First-principles data

Formula	Space group	Functional	Remark	Result
InZn2FeN	#123	AM05	not the ground state	V/N 13.7 Å^3/atom
AgRb4I5	#71	HSE06	-	theoretical Eg (direct) 3.476 eV